InLi2Sn in Pmmn / r2SCAN meta-GGA / ρ × λ (worst axis): 23.2 ×10⁻¹⁶ Ω m²
Ga2InPt in Cmcm / r2SCAN meta-GGA / ρ × λ (worst axis): 18.7 ×10⁻¹⁶ Ω m²
Y2CoPt3Si4 in P-4m2 / r2SCAN meta-GGA / ρ × λ (worst axis): 28.9 ×10⁻¹⁶ Ω m²
MgCu2In2 in Pmmn / r2SCAN meta-GGA / ρ × λ (worst axis): 18.8 ×10⁻¹⁶ Ω m²
GaN3Zr4 in P63/mmc / r2SCAN meta-GGA / ρ × λ (worst axis): 26.8 ×10⁻¹⁶ Ω m²
Ir2La4Mg3 in P2/m / r2SCAN meta-GGA / ρ × λ (worst axis): 40.9 ×10⁻¹⁶ Ω m²
CuGa2Ir2NiTi2 in P-4m2 / r2SCAN meta-GGA / ρ × λ (worst axis): 26.9 ×10⁻¹⁶ Ω m²
Hf3Ni4Sc in Pm / r2SCAN meta-GGA / ρ × λ (worst axis): 19.4 ×10⁻¹⁶ Ω m²
BaPdZn2 in R-3m / r2SCAN meta-GGA / ρ × λ (worst axis): 34.0 ×10⁻¹⁶ Ω m²
GaGe4Pd3Sr2 in P-4m2 / r2SCAN meta-GGA / ρ × λ (worst axis): 30.3 ×10⁻¹⁶ Ω m²
NRhTi3 in Cmcm / r2SCAN meta-GGA / ρ × λ (worst axis): 43.0 ×10⁻¹⁶ Ω m²
Ni6Pt5W in Immm / r2SCAN meta-GGA / ρ × λ (worst axis): 14.1 ×10⁻¹⁶ Ω m² / spin polarization of the current: 0.0 %
Mg2P2Ru5Si in P4/mbm / r2SCAN meta-GGA / ρ × λ (worst axis): 28.5 ×10⁻¹⁶ Ω m²
Bi2Ca3InN in Immm / r2SCAN+rVV10 / ρ × λ (worst axis): 157 ×10⁻¹⁶ Ω m²
PtSiSn2Sr in I4mm / r2SCAN meta-GGA / ρ × λ (worst axis): 24.6 ×10⁻¹⁶ Ω m²
AuIn in Pnma / r2SCAN meta-GGA / ρ × λ (worst axis): 15.4 ×10⁻¹⁶ Ω m²
CuPd4Sb3Sr2 in P-4m2 / r2SCAN meta-GGA / ρ × λ (worst axis): 26.0 ×10⁻¹⁶ Ω m²
Au3RuZn6 in P21/m / r2SCAN meta-GGA / ρ × λ (worst axis): 29.1 ×10⁻¹⁶ Ω m²
CCa2Co2Si2 in C2/m / r2SCAN meta-GGA / ρ × λ (worst axis): 61.3 ×10⁻¹⁶ Ω m²
AgHfPdTi in P4mm / r2SCAN meta-GGA / ρ × λ (worst axis): 20.3 ×10⁻¹⁶ Ω m²
Ag2Au9Al4 in P-3m1 / r2SCAN meta-GGA / ρ × λ (worst axis): 17.6 ×10⁻¹⁶ Ω m²
Ag3BiMg4 in R-3m / r2SCAN meta-GGA / ρ × λ (worst axis): 15.3 ×10⁻¹⁶ Ω m²
Mn5NiPd6 in Immm / r2SCAN meta-GGA / ρ × λ (worst axis): 31.0 ×10⁻¹⁶ Ω m²
AuGe3Te4 in Imm2 / r2SCAN+rVV10 / ρ × λ (worst axis): 32.5 ×10⁻¹⁶ Ω m²